1. α-quartz silicon(IV) oxide, H–P defect pair (H<sub>i</sub>–P<sub>Si</sub>), charge 0, C1 symmetry, local vibrational mode: the 2nd highest of 6, a bend or wag of H across its bond to P: PBEsol at r2SCAN's lattice ν<sub>harm</sub> 1354 cm⁻¹
2. an isolated pair of neutral Si and Rb atoms, lowest electronic state found, relative to the separate atoms: scalar-relativistic Hartree-Fock (remark: not checked against measurements) interaction energy ΔE<sub>int</sub> at 1.1 Å 80.99 eV, interaction energy ΔE<sub>int</sub> at 1.2 Å 56.06 eV, interaction energy ΔE<sub>int</sub> at 1.3 Å 38.84 eV, interaction energy ΔE<sub>int</sub> at 1.4 Å 27.13 eV, interaction energy ΔE<sub>int</sub> at 1.5 Å 19.21 eV, interaction energy ΔE<sub>int</sub> at 1.6 Å 13.83 eV
3. CH<sub>3</sub>NC(CH<sub>3</sub>)NCH<sub>2</sub>* ⟶ CH<sub>3</sub>NC(CH<sub>3</sub>)NCH* + H* dissociation on the mixed Ru/Si-terminated (110) facet of RuSi (CsCl type): RPBE//rev-vdW-DF2 E<sub>a</sub> from the adsorbed reactant 1.01 eV, apparent activation energy relative to the gas-phase reactant 0.01 eV
4. amorphous In-Zn oxide (In:Zn = 1:1), Zn atom (neighbours O at 1.87, 1.93 and 2.12 Å; nearest metal In at 2.90 Å; 2.32 Å from the defect) at an O vacancy holding one H (charge 0; as H on metal; the missing O was bonded to 2 In and 2 Zn; nearest metals In at 2.0 Å, Zn at 2.1 Å, In at 2.2 Å, Zn at 2.3 Å and Zn at 3.0 Å): LAK on r2SCAN geometries (remark: a learned potential made the glass; it may ionize in a larger cell; this form is never the stable one in HSE06) s-projected atomic spin population (PAW sphere) 0.026 electrons, n<sub>p</sub>↑ − n<sub>p</sub>↓ within the atomic PAW sphere 0.041 electrons, l = 2 spin population in the atom's PAW augmentation sphere 0.016 electrons
5. reaction MoH(Cp)* → Mo(Cp)* + H* on β-Mo2N(001): non-spin-polarized r2SCAN+rVV10//rev-vdW-DF2 in VASP (remark: the same calculation in rev-vdW-DF2 missed its lab check; these minima needn't be the lowest) activation barrier of the forward step, referenced to the local minimum just before the saddle point 0.476 eV, reverse E<sub>a</sub> from the product-side minimum next to the TS 0.188 eV
6. otherwise clean Si(001)-2×1, with one P atom in the nearest like top site that isn't bonded to the site, reaction SiH3* → SiH2* + H* (decomposition of an adsorbed fragment; the group's H moves to a surface Si atom that is three or more bonds from its site, and its Si atom bonds to a surface Si atom that is two bonds from its site) at the two atoms of one dimer (Si-SiH3 and Si-H), 2.36 nm² cell: r2SCAN+rVV10 (remark: this method missed its lab check on barriers; a bare dimer is flat rather than buckled in some state) barrier height 0.92 eV, ΔE‡_rev 1.60 eV
7. low-density amorphous InGaZnO<sub>4</sub> (4.75 g/cm³), In atom (bonded to 5 O; 3.61 Å from the defect) at interstitial H (charge -1; as H on metal; nearest metals In at 1.8 Å, Ga at 2.8 Å, In at 3.1 Å, In at 3.1 Å and Zn at 3.2 Å): LAK on r2SCAN geometries (remark: such values missed their lab check, which had only other elements; a learned potential made the glass; usually not the lowest form at this charge) quadrupole coupling constant C_Q of ¹¹⁵In 243 MHz
8. A-lanthanum(III) oxide, La vacancy defect (v<sub>La</sub>), charge -2, spin 1/2, about Cs symmetry, nucleus: O with 1 O at 2.41 Å and 6 La at 2.73 to 2.87 Å, with the most spin: DD-PBE0 on HSE06 geometries (remark: this charge is never the stable one; the state is in doubt) ¹⁷O isotropic hyperfine coupling constant -52.4 MHz, ¹⁷O anisotropic HFCC A<sub>aniso</sub> (A∥ = A<sub>iso</sub> + 2A_aniso) -100 MHz, C<sub>Q</sub>(¹⁷O) -11.7 MHz, site spin magnetisation (Voronoi-cell integration) 0.671 electrons
9. hexagonal molybdenum monophosphide (MoP) (space group P-6m2), freestanding 0.8-nm-thick (0001)-oriented thin film, 5 atomic layers, both faces P-terminated, 300 K, current along [11-20]: RPBE on rescaled r2SCAN geometries (remark: not checked against measurements) ballistic conductance per unit width at E − E<sub>F</sub> = -0.2 eV 11.1 G₀/nm, ballistic conductance per unit width at E − E<sub>F</sub> = -0.1 eV 10.9 G₀/nm, ballistic conductance per unit width at E − E<sub>F</sub> = +0.1 eV 5.38 G₀/nm, ballistic conductance per unit width at E − E<sub>F</sub> = +0.2 eV 3.68 G₀/nm
10. amorphous In-Ga-Zn oxide (In:Ga:Zn = 2:1:1), O atom (bonded to 1 In, 1 Ga and 1 Zn; to 1 In, 1 Ga and 2 Zn without the defect; 3.05 Å from the defect) at an O vacancy (charge +2; the missing O was bonded to 1 In, 2 Ga and 1 Zn; nearest metals Ga at 2.1 Å, Ga at 2.2 Å, In at 2.7 Å, Ga at 3.0 Å and Zn at 3.1 Å): r2SCAN (remark: such values missed their lab check; a learned potential made the glass; includes a lasting rearrangement of the glass) ¹⁷O NMR quadrupolar coupling parameter C_Q 2.15 MHz, EFG asymmetry parameter η 0.40
11. Cu_2/NH-TiN(111) (full NH layer on the next N sites), unreacted with the surface: PBEsol (remark: the same calculation in r2SCAN+rVV10 missed its lab check; an idealized termination) energy of the heaped or upright form less the flat-lying form 0.44 eV
12. AlH(CH<sub>3</sub>)<sub>2</sub>* → Al(CH<sub>3</sub>)<sub>2</sub>* + H* on the Al-terminated θ-CuAl<sub>2</sub>(001) surface: optB88-vdW//rev-vdW-DF2 (remark: the same calculation in rev-vdW-DF2 missed its lab check; the top lies below the separated reactants or products) E<sub>a</sub> from the adsorbed reactant 0.43 eV, apparent activation energy relative to the gas-phase reactant -1.13 eV
13. complex of one oxygen vacancy and 2 hydrogen atoms near the a-HfO<sub>2</sub>/a-InGaZnO<sub>4</sub> interface, 2.4 Å into the amorphous InGaZnO4 from interface 1: r2SCAN (remark: one site in one model; shallow levels aren't counted; the passivant doesn't stay bonded at the defect; includes a wider rearrangement of the stack) stable charge state q for any E<sub>F</sub> in the a-InGaZnO<sub>4</sub> gap 4 e
14. isolated system of one neutral oxygen atom and one neutral tungsten atom, lowest electronic state found, relative to the separate atoms: scalar-relativistic PBE0 (remark: not checked against measurements) interaction energy ΔE<sub>int</sub> at 0.5 Å 865.4 eV, interaction energy ΔE<sub>int</sub> at 0.6 Å 470.9 eV, interaction energy ΔE<sub>int</sub> at 0.7 Å 260.1 eV
15. hexagonal tantalum(III) nitride (TaN) (space group P-6m2), Ta lattice sites left vacant at random, 2.9 per 100 lattice sites, or 6% of the Ta sites: PBEsol density 14.6 g/cm³, ΔV/V<sub>0</sub> vs. the defect-free crystal with equal site count (uncertainty ≥ 0.5 percentage points) -1.1 %
16. reaction Ru(dmbd)(CO)3* → Ru(CO)3* + dmbd* on Ru(0001) precovered with 3.8 NH per nm², 1.59 nm² cell, dmbd: 2,3-dimethylbutadiene: rev-vdW-DF2 (remark: this method missed its lab check on clean surfaces' barriers; a lower path may have been missed; only an estimate, as no saddle converged) E<sub>a</sub> from the adsorbed reactant 1.83 eV, apparent activation energy relative to the gas-phase reactant -1.30 eV